Calculated properties

diamond cubic Si (Fd-3m), pair made of substitutional Sb and N in an interstitial position, charge state +2
functional: r2SCAN
remark: such values missed their lab check; one k-point can split like atoms by about 0.3 eV; the frozen core may make Si's shifts 10 to 20% too large
initial-state Si 2p core-level shift ΔE_B with respect to the perfect crystal for the atom at 1.2 Å from the defect centre: 1.60 eV
initial-state Si 2p core-level shift ΔE_B with respect to the perfect crystal for the atom at 2.1 Å from the defect centre: 1.69 eV
Si 2p core-electron binding energy shift ΔCEBE referenced to defect-free bulk (initial-state model, mean of 2 atoms at a distance of 3.1 Å from the defect centre): 0.49 eV
initial-state Si 2p core-level shift ΔE_B with respect to the perfect crystal for the atom at 3.4 Å from the defect centre: 0.62 eV
initial-state Si 2p core-level shift ΔE_B with respect to the perfect crystal for the atom at 3.5 Å from the defect centre: 0.62 eV
Si 2p core-electron binding energy shift ΔCEBE referenced to defect-free bulk (initial-state model, mean of 2 atoms at a distance of 3.6 Å from the defect centre): 0.86 eV

4H-SiC (P6_3mc), pair made of Si-site As and O in an interstitial position, 4H polytype, -1 charge state, Si site with 4 C neighbors at 1.88–1.89 Å
functional: r2SCAN
remark: such values missed their lab check
Si 2p core-electron binding energy shift ΔCEBE referenced to defect-free bulk (initial-state model, mean of 2 atoms at a distance of 4.4 Å from the defect centre): -0.62 eV
initial-state C 1s core-level shift ΔE_B with respect to the perfect crystal for the atom at 4.9 Å from the defect centre: -0.64 eV

Si2N2O (Cmc2_1), pair made of Si-site B and O on the N site, charge state 0
functional: r2SCAN
remark: such values missed their lab check; the frozen core may make Si's shifts 10 to 20% too large
initial-state Si 2p core-level shift ΔE_B with respect to the perfect crystal for the atom at 2.4 Å from the defect centre: 0.22 eV
initial-state Si 2p core-level shift ΔE_B with respect to the perfect crystal for the atom at 2.5 Å from the defect centre: 0.19 eV
initial-state Si 2p core-level shift ΔE_B with respect to the perfect crystal for the atom at 2.8 Å from the defect centre: 0.13 eV
initial-state Si 2p core-level shift ΔE_B with respect to the perfect crystal for the atom at 2.9 Å from the defect centre: 0.11 eV
initial-state Si 2p core-level shift ΔE_B with respect to the perfect crystal for the atom at 3.4 Å from the defect centre: -0.03 eV
initial-state Si 2p core-level binding-energy shift relative to the perfect crystal (single atom 3.5 Å from the defect center, lower value of the 2 inequivalent sites at that distance): -0.13 eV

low quartz (SiO2), pair made of Si-site C and a missing O atom, charge state -2
functional: r2SCAN
remark: such values missed their lab check; the frozen core may make Si's shifts 10 to 20% too large
initial-state Si 2p core-level shift ΔE_B with respect to the perfect crystal for the atom at 1.8 Å from the defect centre: -2.61 eV
initial-state Si 2p core-level shift ΔE_B with respect to the perfect crystal for the atom at 2.9 Å from the defect centre: -1.63 eV
initial-state Si 2p core-level shift ΔE_B with respect to the perfect crystal for the atom at 3.1 Å from the defect centre: -1.57 eV
initial-state Si 2p core-level shift ΔE_B with respect to the perfect crystal for the atom at 3.8 Å from the defect centre: -3.15 eV
initial-state Si 2p core-level shift ΔE_B with respect to the perfect crystal for the atom at 4.0 Å from the defect centre: -1.35 eV

beta-Si3N4 (P6_3/m), pair made of Si-site C and Si-site C, charge state -2
functional: r2SCAN
remark: such values missed their lab check
initial-state Si 2p core-level shift ΔE_B with respect to the perfect crystal for the atom at 3.0 Å from the defect centre: -0.50 eV
Si 2p core-electron binding energy shift ΔCEBE referenced to defect-free bulk (initial-state model, mean of 2 atoms at a distance of 3.2 Å from the defect centre): -0.58 eV
N 1s core-electron binding energy shift ΔCEBE referenced to defect-free bulk (initial-state model, mean of 2 atoms at a distance of 3.4 Å from the defect centre): -3.25 eV
Si 2p core-electron binding energy shift ΔCEBE referenced to defect-free bulk (initial-state model, mean of 2 atoms at a distance of 4.3 Å from the defect centre): -1.77 eV
Si 2p core-electron binding energy shift ΔCEBE referenced to defect-free bulk (initial-state model, mean of 2 atoms at a distance of 4.4 Å from the defect centre): -1.84 eV
initial-state N 1s core-level shift ΔE_B with respect to the perfect crystal for the atom at 5.0 Å from the defect centre: -1.04 eV

zinc-blende Si0.5Ge0.5 (F-43m), Si-site Rh, ordered alloy, q = +1
functional: r2SCAN
remark: such values missed their lab check; one k-point can split like atoms by about 0.3 eV; the frozen core may make Si's shifts 10 to 20% too large
Si 2p core-electron binding energy shift ΔCEBE referenced to defect-free bulk (initial-state model, mean of 11 atoms at a distance of 3.9 Å from the defect centre): 0.22 eV